{"compound": "a-SiO₂ (4.1 OH/nm²)", "system": "reaction O-H* + HfI4 → O-HfI3* + HI at a full inhibitor layer of (dimethylamino)trimethylsilane (bound by SiMe3(NMe2) + H* → SiC3H9* + C2H7N; 2.8 per nm²), less one molecule per cell,, 1.45 nm² supercell, gas pressure 10 Pa", "method": "transition-state theory on optB88-vdW//r²SCAN+rVV10", "remark": "not checked against measurements; one patch of a glass that a learned potential made; the slab has a lower form; with estimated vibrations", "common logarithm of the net per-site reaction rate in s⁻¹ at 150 °C, competition from other reactions ignored": 1.7, "common logarithm of the net per-site reaction rate in s⁻¹ at 250 °C, competition from other reactions ignored": 1.1, "common logarithm of the net per-site reaction rate in s⁻¹ at 350 °C, competition from other reactions ignored": 0.7}
{"compound": "a-Al₂O₃ (7.2 OH/nm²)", "system": "reaction [C6H5N]H* + Ru(EtCp)2 → [C6H5N]Ru(EtCp)* + EtCpH (Ru(EtCp)2 = bis(ethylcyclopentadienyl)ruthenium) at a full inhibitor layer of aniline (bound by aniline + OH* → C6H6N* + H2O; 4.5 per nm²), less one molecule per cell,, 1.11 nm² supercell, gas pressure 10 Pa", "method": "transition-state theory on rev-vdW-DF2//r²SCAN+rVV10", "remark": "not checked against measurements; a higher saddle may lie on the way; crowded by its periodic images; one patch of a glass that a learned potential made; the slab has a lower form; with estimated vibrations", "common logarithm of the net per-site reaction rate in s⁻¹ at 150 °C, competition from other reactions ignored": -41.3, "common logarithm of the net per-site reaction rate in s⁻¹ at 250 °C, competition from other reactions ignored": -33.9, "common logarithm of the net per-site reaction rate in s⁻¹ at 350 °C, competition from other reactions ignored": -28.9}
{"compound": "clean (0001) surface of cobalt", "system": "reaction Hf(NMe2)4 → C8H23HfN4* + H* (by C-H scission; Hf(NMe2)4 = tetrakis(dimethylamido)hafnium) at a full inhibitor layer of 3-hexyne (bound by hexyne → C6H9* + ½ H2; 3.4 per nm²), 1.47 nm² supercell, gas pressure 10 Pa", "method": "transition-state theory on optB88-vdW//r²SCAN+rVV10", "remark": "not checked against measurements; a higher saddle may lie on the way; a product has no bond to the surface, and might desorb; assumes that the H is carried off; with estimated vibrations", "common logarithm of the net per-site reaction rate in s⁻¹ at 150 °C, competition from other reactions ignored": -22.1, "common logarithm of the net per-site reaction rate in s⁻¹ at 250 °C, competition from other reactions ignored": -18.9, "common logarithm of the net per-site reaction rate in s⁻¹ at 350 °C, competition from other reactions ignored": -16.7}
{"compound": "bare Cu(111)", "system": "reaction [C5H7N2]* + Ru(tmm)(CO)3 → [C5H7N2]Ru(tmm)(CO)2* + CO (Ru(tmm)(CO)3 = tricarbonyl(trimethylenemethane)ruthenium) at a full inhibitor layer of 1,3-dimethylimidazol-2-ylidene (bound by IMe → C5H7N2* + ½ H2; 3.4 per nm²), less one molecule per cell,, 1.48 nm² cell, gas at 10 Pa", "method": "transition-state theory on rev-vdW-DF2//r²SCAN+rVV10", "remark": "not checked against measurements; from a constrained structure, not a true saddle; the final products' energy is unknown; with estimated vibrations", "common logarithm of the net per-site reaction rate in s⁻¹ at 150 °C, competition from other reactions ignored": -35.0, "common logarithm of the net per-site reaction rate in s⁻¹ at 250 °C, competition from other reactions ignored": -28.5, "common logarithm of the net per-site reaction rate in s⁻¹ at 350 °C, competition from other reactions ignored": -24.0}
{"compound": "clean (110) surface of tungsten", "system": "reaction [CH2O]* + Mo(NtBu)2(NMe2)2 → NMe2* + [CH2O]Mo(NtBu)2(NMe2)* (Mo(NtBu)2(NMe2)2 = bis(tert-butylimido)bis(dimethylamido)molybdenum) at a full inhibitor layer of trimethoxy(propyl)silane (bound by Si(nPr)(OMe)3 → SiC5H13O2* + CH2O* + ½ H2; 2.0 per nm²), less one molecule per cell,, 1.48 nm² supercell, gas pressure 10 Pa", "method": "transition-state theory on optB88-vdW//r²SCAN+rVV10", "remark": "not checked against measurements; an unconfirmed saddle; the product can fall back, so it assumes a further step that takes 1 s; the reference layer relaxed to a lower form; with estimated vibrations", "common logarithm of the net per-site reaction rate in s⁻¹ at 150 °C, competition from other reactions ignored": 1.2, "common logarithm of the net per-site reaction rate in s⁻¹ at 250 °C, competition from other reactions ignored": -1.3, "common logarithm of the net per-site reaction rate in s⁻¹ at 350 °C, competition from other reactions ignored": -4.2}
{"compound": "TiN(111), with a full layer of O in the places of the next N, and H on one O in three", "system": "reaction Mo(CO)6 → Mo(CO)5* + CO, 0.93 nm² cell, gas at 10 Pa", "method": "transition-state theory on rev-vdW-DF2//r²SCAN+rVV10", "remark": "this method missed its lab check on sticking probabilities; the saddle may be that of another motion", "common logarithm of the net per-site reaction rate in s⁻¹ at 150 °C, competition from other reactions ignored": -11.5, "common logarithm of the net per-site reaction rate in s⁻¹ at 250 °C, competition from other reactions ignored": -9.3, "common logarithm of the net per-site reaction rate in s⁻¹ at 350 °C, competition from other reactions ignored": -7.7, "common logarithm of the net per-site reaction rate in s⁻¹ at 450 °C, competition from other reactions ignored": -6.6}
{"compound": "clean (110) surface of molybdenum", "system": "reaction Mo(cht)(CO)3 → Mo(cht)(CO)3* (between the inhibitors; Mo(cht)(CO)3 = tricarbonyl(cycloheptatriene)molybdenum) at a full inhibitor layer of bis(dimethylamino)dimethylsilane (bound by SiMe2(NMe2)2 → SiC6H17N2* + ½ H2; 2.0 per nm²), 1.54 nm² supercell, gas pressure 10 Pa", "method": "transition-state theory on rev-vdW-DF2//r²SCAN+rVV10", "remark": "not checked against measurements; from a constrained structure, not a true saddle; the inhibitors move aside, over an unknown barrier; the top may be a constrained point on the way into the layer; with estimated vibrations", "common logarithm of the net per-site reaction rate in s⁻¹ at 150 °C, competition from other reactions ignored": -9.7, "common logarithm of the net per-site reaction rate in s⁻¹ at 250 °C, competition from other reactions ignored": -8.6, "common logarithm of the net per-site reaction rate in s⁻¹ at 350 °C, competition from other reactions ignored": -7.7}
{"compound": "bare Ru(0001)", "system": "reaction Hf(NMe2)4 → C8H23HfN4* + H* (by C-H scission; Hf(NMe2)4 = tetrakis(dimethylamido)hafnium) at a full inhibitor layer of CF3COOH (bound by CF3COOH → C2O2F3* + ½ H2; 6.3 per nm²), 1.57 nm² cell, gas at 10 Pa", "method": "transition-state theory on optB88-vdW//r²SCAN+rVV10", "remark": "not checked against measurements; a higher saddle may lie on the way; assumes that the H is carried off; other bonds change too; the adsorbed precursor is ionized, so this holds only at about one per cell; the inhibitors move aside, over an unknown barrier; with estimated vibrations", "common logarithm of the net per-site reaction rate in s⁻¹ at 150 °C, competition from other reactions ignored": -33.2, "common logarithm of the net per-site reaction rate in s⁻¹ at 250 °C, competition from other reactions ignored": -28.2, "common logarithm of the net per-site reaction rate in s⁻¹ at 350 °C, competition from other reactions ignored": -24.7}
{"compound": "wurtzite CoO(0001) with 5.7 bridging OH per nm² (a model of cobalt's native oxide)", "system": "reaction MoCl5 → MoCl4* + Cl* at a full inhibitor layer of acetic acid (bound by AcOH + OH* → C2H3O2* + H2O; 5.7 per nm²), 1.40 nm² cell, gas at 10 Pa", "method": "transition-state theory on optB88-vdW//r²SCAN+rVV10", "remark": "not checked against measurements; a higher saddle may lie on the way; a surface atom is drawn up, over an unknown barrier; from a constrained structure, not a true saddle; its electronic state is in doubt; the adsorbed precursor is ionized, so this holds only at about one per cell; the constraint may raise the top; this method nearly closes the oxide's gap; with estimated vibrations", "common logarithm of the net per-site reaction rate in s⁻¹ at 250 °C, competition from other reactions ignored": -19.1, "common logarithm of the net per-site reaction rate in s⁻¹ at 400 °C, competition from other reactions ignored": -15.0, "common logarithm of the net per-site reaction rate in s⁻¹ at 550 °C, competition from other reactions ignored": -12.4}
{"compound": "2×1-reconstructed Si(100) with both atoms of each dimer terminated by one H apiece", "system": "reaction MoOF4 → MoOF3* + F* (opening one of the surface's Si-Si bonds), 1.18 nm² supercell, gas pressure 10 Pa", "method": "transition-state theory on optB88-vdW//r²SCAN+rVV10", "remark": "r2SCAN+rVV10 missed its lab check on sticking probabilities; a lower path may exist; a spin crossing wasn't calculated; a structure isn't fully relaxed; an electron probably moves on adsorption; the product can fall back, so it assumes a further step that takes 1 s; with estimated vibrations", "common logarithm of the net per-site reaction rate in s⁻¹ at 150 °C, competition from other reactions ignored": -8.4, "common logarithm of the net per-site reaction rate in s⁻¹ at 250 °C, competition from other reactions ignored": -7.9, "common logarithm of the net per-site reaction rate in s⁻¹ at 350 °C, competition from other reactions ignored": -8.6, "common logarithm of the net per-site reaction rate in s⁻¹ at 450 °C, competition from other reactions ignored": -9.2}
{"compound": "amorphous HfO2 with 6.7 OH per nm²", "system": "reaction GaMe3 → GaMe2* + Me* (GaMe3 = trimethylgallium), 1.19 nm² cell, gas at 10 Pa", "method": "transition-state theory on ωB97M-V//r²SCAN+rVV10", "remark": "r2SCAN+rVV10 missed its lab check on sticking probabilities; one patch of a glass that a learned potential made; the product can fall back, so it assumes a further step that takes 1 s; with estimated vibrations", "common logarithm of the net per-site reaction rate in s⁻¹ at 150 °C, competition from other reactions ignored": -4.5, "common logarithm of the net per-site reaction rate in s⁻¹ at 250 °C, competition from other reactions ignored": -6.5, "common logarithm of the net per-site reaction rate in s⁻¹ at 350 °C, competition from other reactions ignored": -7.8, "common logarithm of the net per-site reaction rate in s⁻¹ at 450 °C, competition from other reactions ignored": -8.8}
{"compound": "amorphous TiO2 with 4.1 OH per nm²", "system": "reaction O-H* + HfCl4 → O-HfCl3* + HCl at a full inhibitor layer of bis(dimethylamino)dimethylsilane (bound by SiMe2(NMe2)2 + H* → SiC4H12N* + C2H7N; 2.0 per nm²), less one molecule per cell,, 1.46 nm² cell, gas at 10 Pa", "method": "transition-state theory on rev-vdW-DF2//r²SCAN+rVV10", "remark": "not checked against measurements; from a constrained structure, not a true saddle; one patch of a glass that a learned potential made; with estimated vibrations", "common logarithm of the net per-site reaction rate in s⁻¹ at 150 °C, competition from other reactions ignored": 4.2, "common logarithm of the net per-site reaction rate in s⁻¹ at 250 °C, competition from other reactions ignored": 4.1, "common logarithm of the net per-site reaction rate in s⁻¹ at 350 °C, competition from other reactions ignored": 4.1}
{"compound": "amorphous Si₃N₄ surface with 4.3 NH₂ nm⁻² and 4.3 NH nm⁻²", "system": "reaction N-H* + SiH3(NSi2H6) → N-SiH3* + disilazane, 1.16 nm² supercell, gas pressure 10 Pa", "method": "transition-state theory on ωB97M-V//r²SCAN+rVV10", "remark": "r2SCAN+rVV10 missed its lab check on sticking probabilities; its edge-sharing tetrahedra may be unusually reactive; one patch of a glass that a learned potential made; the slab has a lower form; with estimated vibrations", "common logarithm of the net per-site reaction rate in s⁻¹ at 150 °C, competition from other reactions ignored": -5.5, "common logarithm of the net per-site reaction rate in s⁻¹ at 250 °C, competition from other reactions ignored": -4.7, "common logarithm of the net per-site reaction rate in s⁻¹ at 350 °C, competition from other reactions ignored": -4.1, "common logarithm of the net per-site reaction rate in s⁻¹ at 450 °C, competition from other reactions ignored": -3.7}
{"compound": "a-InGaZnO₄ (6.9 OH/nm²)", "system": "reaction [C4H9S]* + Ru(tmm)(CO)3 → [C4H9S]Ru(tmm)(CO)2* + CO (Ru(tmm)(CO)3 = tricarbonyl(trimethylenemethane)ruthenium) at a full inhibitor layer of butanethiol (bound by BuSH + OH* → C4H9S* + H2O; 5.2 per nm²), less one molecule per cell,, 1.16 nm² supercell, gas pressure 10 Pa", "method": "transition-state theory on r²SCAN+rVV10", "remark": "not checked against measurements; an unconfirmed saddle; one patch of a glass that a learned potential made; the separated products may be too high; the slab has a lower form; with estimated vibrations", "common logarithm of the net per-site reaction rate in s⁻¹ at 150 °C, competition from other reactions ignored": -21.3, "common logarithm of the net per-site reaction rate in s⁻¹ at 250 °C, competition from other reactions ignored": -17.4, "common logarithm of the net per-site reaction rate in s⁻¹ at 350 °C, competition from other reactions ignored": -14.7}
{"compound": "amorphous Si₂N₂O functionalized with NH₂ at 1.7/nm², OH at 3.4/nm² and NH at 3.4/nm²", "system": "reaction N-H* + SiCl4 → N-SiCl3* + HCl, 1.18 nm² supercell, gas pressure 10 Pa", "method": "transition-state theory on rev-vdW-DF2//r²SCAN+rVV10", "remark": "this method missed its lab check on sticking probabilities; its edge-sharing tetrahedra may be unusually reactive; one patch of a glass that a learned potential made; the adsorbed by-product has given its proton to another atom; the slab has a lower form", "common logarithm of the net per-site reaction rate in s⁻¹ at 150 °C, competition from other reactions ignored": -2.9, "common logarithm of the net per-site reaction rate in s⁻¹ at 250 °C, competition from other reactions ignored": -2.5, "common logarithm of the net per-site reaction rate in s⁻¹ at 350 °C, competition from other reactions ignored": -2.3, "common logarithm of the net per-site reaction rate in s⁻¹ at 450 °C, competition from other reactions ignored": -2.0}
{"compound": "hydroxylated ZrO₂(1̄11) in the monoclinic phase, with 4.5 bridging OH/nm²", "system": "reaction O-H* + Ru(EtCp)2 → O-Ru(EtCp)* + EtCpH (Ru(EtCp)2 = bis(ethylcyclopentadienyl)ruthenium) at a full inhibitor layer of butylphosphonic acid (bound by BuPO3H2 + OH* → PC4H10O3* + H2O; 4.5 per nm²), 1.33 nm² supercell, gas pressure 10 Pa", "method": "transition-state theory on r²SCAN+rVV10", "remark": "not checked against measurements; from a constrained structure, not a true saddle; the final products' energy is unknown; the reference layer relaxed to a lower form; with estimated vibrations", "common logarithm of the net per-site reaction rate in s⁻¹ at 150 °C, competition from other reactions ignored": -111.2, "common logarithm of the net per-site reaction rate in s⁻¹ at 250 °C, competition from other reactions ignored": -90.3, "common logarithm of the net per-site reaction rate in s⁻¹ at 350 °C, competition from other reactions ignored": -76.1}